gaseous OsMe2⁻, quartet, anion of: dimethylosmium; ωB97X-D3(BJ); Hirshfeld charge on the Os atom -0.18 e; Hirshfeld charge on each methyl ligand -0.41 e; Hirshfeld spin population on the Os atom 2.83; Hirshfeld spin population on each methyl ligand 0.08
cubic CaF₂ in Fm-3m, no. 225, pair made of substitutional oxygen on the fluorine site and the fluorine vacancy, charge 0, C2v symmetry, local vibrational mode: the 3rd highest of 3; RPBE at r2SCAN's lattice (remark: may lie within the host's longitudinal optical band); harmonic wavenumber 446 cm-1
amorphous InGaZnO₄ with a low mass density of 4.75 g cm⁻³, O atom (bonded to 3 In; 3.95 Å from the defect) at an O vacancy (charge 0; the missing O was bonded to 2 In and 1 Ga; nearest metals Ga at 1.9 Å, In at 1.9 Å, In at 2.4 Å, Zn at 3.3 Å and Zn at 3.4 Å); r2SCAN (remark: such values missed their lab check; a learned potential made the glass; the structure isn't a minimum in HSE06); quadrupole coupling C_Q of ¹⁷O 5.37 MHz; field-gradient asymmetry η 0.32
HfO₂ (Pca2₁) doped with Si at 6.25% of the cation sublattice, clamped to the polar phase's (001) plane at +1% biaxial strain, in its own lowest orientation, one quasi-random Hf30Si2O64 cell; LDA (remark: not checked against measurements); computed band gap (counting any defect levels) 4.31 eV
NiAl(110) (clean surface), Si atom (bonded to 2 F, and to 2 Ni of the surface) of intact adsorbed SiF2, coverage 1.08 per nm²; r2SCAN ΔSCF on r2SCAN+rVV10 geometries (remark: its lab check passed, but had no case like this); core-level Si 2p3/2 binding energy (from the Fermi level, calibrated to one measured line) 100.92 eV
a free-standing (101) film of 6 cation layers cut from tetragonal (P42/nmc) HfO2, indexed on a 3.6 × 3.6 × 5.2 Å cell, 1×2 cell, bare; one-shot HSE06 on r2SCAN+rVV10 orbitals and geometries (remark: this method missed its lab check; it may have no barrier to the lower form; only metastable; the k-mesh can miss a band edge); ionisation energy (from the bulk band edge, mean of both faces) 8.29 eV
the aqueous cleavage of the Si-H bond of Si(OH)2F-H by OH⁻, 3 further explicit waters, etchant at 1 mol/L, an alternative to the lowest path found, associative path; PBE0-D3(BJ)/SMD//B3LYP-D4 (remark: this method missed its lab check); Gibbs energy barrier at 25 °C (largest rise from the reactants or any minimum reached first) 55.3 kJ/mol
amorphous InZnO_x (In/Zn = 1/3), Zn atom (bonded to 4 O; 3.95 Å from the defect) at interstitial H (charge +1; as a hydroxyl; nearest metals Zn at 2.4 Å, Zn at 2.5 Å, Zn at 2.6 Å, In at 2.7 Å and Zn at 2.8 Å); r2SCAN (remark: not checked against measurements; a learned potential made the glass; includes a lasting rearrangement of the glass; without the cell's charged background, about 0.2 eV higher per unit of positive charge; with the core hole its sign may differ); initial-state Zn 1s binding-energy shift (relative to its element's mean in the defect-free film) -0.27 eV; initial-state Zn 1s binding-energy shift (relative to the same atom without the defect) 0.01 eV
c-BAs, substitutional nitrogen on the arsenic site, charge -1, 1 unpaired electron, N relaxed off the site, no free-carrier scattering, 1e20 defects/cm³; HSE06 (partly with r2SCAN force constants) + T-matrix and Boltzmann transport (remark: the same calculation in r2SCAN missed its lab check on dopants that give free carriers; leaves out scattering by the defect's spin or reorientation; from a small supercell, whose images affect the defect strongly); mean phonon-defect scattering rate from the force-constant change alone (1.5 THz) 0.38 ns⁻¹; mean phonon-defect scattering rate from the force-constant change alone (2 THz) 1.3 ns⁻¹; mean phonon-defect scattering rate from the force-constant change alone (3 THz) 11 ns⁻¹; mean phonon-defect scattering rate from the force-constant change alone (4 THz) 63 ns⁻¹; mean phonon-defect scattering rate from the force-constant change alone (6 THz) 54 ns⁻¹; mean phonon-defect scattering rate from the force-constant change alone (8 THz) 61 ns⁻¹
gas-phase reaction Zr(NMe2)3(NiPr2) → ZrH(NMe2)3 + iPrN=CMe2; transition-state theory on ωB97M-V//PBE0-D3(BJ) (remark: not checked against measurements; the saddle lies below the separated products); log10 of the high-pressure rate constant in s⁻¹ (200 °C) -4.1; log10 of the high-pressure rate constant in s⁻¹ (300 °C) -1.1; log10 of the high-pressure rate constant in s⁻¹ (400 °C) 1.0
W(110) (clean surface), reaction Hf(NEtMe)4 → C12H31HfN4* + H* (by C-H scission; Hf(NEtMe)4 = tetrakis(ethylmethylamido)hafnium) at a full inhibitor layer of (dimethylamino)trimethylsilane (bound by SiMe3(NMe2) → SiC5H14N* + ½ H2; 2.0 per nm²), less one molecule per cell,, 1.48 nm² cell; r2SCAN+rVV10; reacting C-H distance at the transition state 1.48 Å; reacting H-W distance at the transition state 1.85 Å; reacting C-W distance at the transition state 2.51 Å
an extra Y atom in hydrogenated amorphous silicon nitride (SiN:H) with 20% H, mean over cells' lowest sites; HSE06 on r2SCAN geometries (remark: not checked against measurements; the glass is a bond-switching model; the guest binds to a flaw of the glass in some cells); transition level above valence band (+1/0) 4.03 eV
3C-SiC in F-43m, no. 216, tungsten in an interstitial position, in the lowest form on its migration path; HSE06 (remark: not checked against measurements); lowest principal value of the elastic dipole (positive if it expands the crystal) (charge +1, Fermi level at the valence band top) 21.3 eV; middle principal value of the elastic dipole (positive if it expands the crystal) (charge +1, Fermi level at the valence band top) 36.3 eV; highest principal value of the elastic dipole (positive if it expands the crystal) (charge +1, Fermi level at the valence band top) 36.3 eV
the reaction cyclo[CCCHCHCH]* → CCHCHCHC* on Al-terminated Al3Ta(110); harmonic transition-state theory on optB88-vdW//rev-vdW-DF2 (remark: the same calculation in rev-vdW-DF2 missed its lab check on barriers); log10 of the forward rate constant in s⁻¹ (200 °C) 5.6; log10 of the forward rate constant in s⁻¹ (300 °C) 6.9; log10 of the forward rate constant in s⁻¹ (400 °C) 7.8; log10 of the backward rate constant in s⁻¹ (300 °C) 8.5
gas-phase dissociation AlMe(Me-amd) → AlMe + Me-amd, Me-amd: N,N'-dimethylacetamidinato; r2SCAN-D4//ωB97X-D3(BJ) (remark: not checked against measurements); bond dissociation energy at 0 K 3.53 eV
gas-phase reaction MoO → Mo + O; ωB97M(2)//PBE0-D3(BJ) (remark: not checked against measurements); bond dissociation enthalpy at 298 K 535.3 kJ/mol
clean Si(001)-2×1 with its top two layers of Ge, reaction SiHCl3(g) → SiHCl2* + Cl* (dissociative adsorption; the two halves go to the two atoms of one dimer) at whichever two nearby dimer atoms give the lowest path (bare Ge and bare Ge), 2.36 nm² cell; transition-state theory on r2SCAN+rVV10 (remark: this method missed its lab check on barriers); log10 of the rate of crossing the barrier in s⁻¹ (from the gas at 1 Torr, per free site, 400 °C) 0.4; log10 of the rate of crossing the barrier in s⁻¹ (from the gas at 1 Torr, per free site, 600 °C) 0.5; log10 of the rate of crossing the barrier in s⁻¹ (from the gas at 1 Torr, per free site, 800 °C) 0.7; log10 of the rate of crossing the barrier in s⁻¹ (from the gas at 1 Torr, per free site, 1000 °C) 0.8; log10 of the rate constant of crossing the barrier in s⁻¹ (from the adsorbed state, 400 °C) 8.7; log10 of the rate constant of crossing the barrier in s⁻¹ (from the adsorbed state, 600 °C) 9.4
α-cristobalite SiO₂(101) with a single-silanol density of 4.9 nm⁻², band of the O-H stretch of weakly hydrogen-bonded OH bonded to Si (one mode per cell) at the reacting site after the step O-H* + SiH3(NiPr2) → O-SiH3* + HNiPr2, 1.6 nm² cell; rev-vdW-DF2 (remark: the product may have lower forms); mean length of the stretching bonds 0.976 Å
zinc blende AlN co-doped with 12.5% Ca and 12.5% Ti on the cation sites, stress-free, one quasi-random Al36Ca6Ti6N48 cell; r2SCAN+rVV10 (remark: not checked against measurements); energy relative to the wurtzite phase 60.0 meV per formula unit
β-Si₃N₄, nitrogen antisite on the silicon site, charge 0, spin 1/2, about C1 symmetry, nucleus: Si with 4 N at 1.71 to 1.83 Å, 3.0 Å from the atom with the most spin; r2SCAN on HSE06 geometries (remark: the isotropic part lacks core polarization); isotropic ²⁹Si hyperfine coupling a -14.1 MHz; axial ²⁹Si hyperfine coupling b (A∥ = a + 2b) -1.58 MHz
reaction MoH2(cyclo[CCHCHCHCH])(Cp)* → MoH2(Cp)* + cyclo[CCHCHCHCH]* on Si-terminated Mo3Si(110); RPBE//rev-vdW-DF2; activation barrier from the adsorbed reactant 0.67 eV
cubic Hg in Im-3m, no. 229, r2SCAN structure; r2SCAN+SOC + Boltzmann transport with a constant mean free path (remark: not checked against measurements; the lattice has imaginary phonons at 295 K in one or more functionals); transverse orbital magnetoresistance Δρ/ρ (averaged over three axes, with field times mean free path at 100 T nm) 0.89 %; transverse orbital magnetoresistance Δρ/ρ (averaged over three axes, with field times mean free path at 1000 T nm) 40 %; longitudinal orbital magnetoresistance Δρ/ρ (averaged over three axes, with field times mean free path at 100 T nm) 0.39 %; longitudinal orbital magnetoresistance Δρ/ρ (averaged over three axes, with field times mean free path at 1000 T nm) 15 %
COS on clean Ge(100)-p(2×2) with buckled dimers, coverage 0.78 per nm², intact; rev-vdW-DF2//r2SCAN+rVV10 (remark: the same calculation in r2SCAN+rVV10 missed its lab check); adsorption energy (negative if bound) -0.84 eV
GaAs:Sn (F-43m, N_Sn = 8.1×10²⁰ cm⁻³, 3.7% of Ga sites), periodic array of neutral dopants, at the undoped r2SCAN lattice, no spin-orbit coupling; r2SCAN (remark: the same calculation in HSE06 missed its lab check); rise of the absorption edge (undoped host with as many electrons in rigid bands) 0.826 eV; optical effective mass (undoped host with as many electrons in rigid bands) 0.204 m_e; unscreened plasma energy (undoped host with as many electrons in rigid bands) 2.34 eV